First-principles data

In$_{2}$ZnSr$_{3}$ (space group Cmmm) was studied in DFT-r2SCAN, where its real dielectric function ε$_{1}$(633 nm) equals -7.6 and its imaginary part of the dielectric constant at a wavelength of 633 nm equals 12. Within r²SCAN+rVV10, C$_{14}$H$_{10}$Br$_{2}$Cu$_{2}$N$_{4}$ (space group P2$_{1}$/c) is found to have a conduction-band mass along the layers of 2.6 m_0, a m*$_{DOS}$ (electrons) of 3.9 m_0, an effective DOS N$_{c}$ (T = 300 K) of 1.9e+20 cm⁻³, an energy offset of the second conduction band from the first of 0.00 eV, an effective mass (holes) of 17 m_0 and an in-plane hole effective mass of 14 m_0. Al$_{4}$Cr$_{2}$Zr (space group I4/mmm) was studied in DFT-r2SCAN, where its zirconium 4d density of states at the Fermi energy per eV per zirconium atom equals 0.38, its chromium 3d density of states at the Fermi energy per eV per chromium atom equals 0.20 and its aluminum 3p density of states at the Fermi energy per eV per aluminum atom equals 0.055. InZn$_{2}$Ti$_{2}$ (space group Cmmm) was studied in DFT-r2SCAN, where its real dielectric function ε$_{1}$(633 nm) equals -1.2 and its imaginary part of the dielectric constant at a wavelength of 633 nm equals 19. Within DFT-r2SCAN, La4ScMg (space group #123) is found to have an imaginary part of the interband dielectric function at 0.5 eV of 72, an imaginary part of the interband dielectric function at 0.75 eV of 52, an imaginary part of the interband dielectric function at 1 eV of 47, an imaginary part of the interband dielectric function at 1.25 eV of 46, an imaginary part of the interband dielectric function at 1.5 eV of 33 and an imaginary part of the interband dielectric function at 2 eV of 21. D019 Fe3Ga (space group P63/mmc) was studied in DFT-r2SCAN, where its ρλ along the worst axis equals 16.5 ×10⁻¹⁶ Ω m² and its transport spin polarization P$_{t}$ equals 70 %. Within DFT-r2SCAN, In$_{2}$Au$_{5}$Mg (space group I4/mmm) is found to have a V$_{zz}$(Mg) of 0.34 ×10²¹ V/m², a Mg quadrupolar asymmetry parameter η$_{Q}$ of 0.00, a Mg quadrupolar coupling magnitude of 1.65 MHz, a highest nuclear quadrupole resonance frequency of magnesium of 0.496 MHz, a V$_{zz}$(In) of -1.15 ×10²¹ V/m² and an In quadrupolar asymmetry parameter η$_{Q}$ of 0.00. SnOsTaLi (space group F$\bar{4}$3m) was studied in DFT-r2SCAN, where its hydrostatic pressure coefficient of the energy gap equals -2.8 meV/GPa, its calculated volumetric deformation potential of the energy gap equals 0.52 eV, its calculated logarithmic volume derivative of the minimum direct bandgap equals -1.25 eV and its incompressibility K equals 188 GPa. Within r²SCAN+rVV10, Tl3Y2NpTe6 (space group C2/m) is found to have a ΔE$_{hull}$ of 2 meV atom⁻¹, a cohesive energy (E$_{coh}$) of 4.14 eV/atom, a mass per unit volume of 7.16 g/cm3 and a spin-orbit-corrected formation energy per atom of -1.111 eV/atom. kesterite SnBeCu$_{2}$Se$_{4}$ was studied in DFT-r2SCAN, where its ratio of bulk modulus to shear modulus equals 2.17, its longitudinal speed of sound equals 4.47 km/s, its transverse speed of sound equals 2.39 km/s, its Debye sound velocity v$_{D}$ equals 2.67 km/s, its Debye temperature (Θ$_{D}$) equals 285 K and its lower limit of lattice thermal conductivity equals 0.66 W m-1 K-1. Within r²SCAN+rVV10, InTl$_{3}$Br$_{4}$ (space group I4/mmm) is found to have a nearest-neighbour bond length d(In–Br) of 3.28 Å and a nearest-neighbour bond length d(Tl–Br) of 3.29 Å. Pb$_{2}$Cu$_{7}$As$_{6}$O$_{24}$ (space group P$\bar{1}$) was studied in DFT-r2SCAN, where its cell volume per atom equals 12.5 Å³ per atom.